Calculated properties

[BLYP] PbSrRu₂O₆ in Fm-3m, in the unit cell of BaSrRu₂O₆: net spin moment = 0.35 μB/atom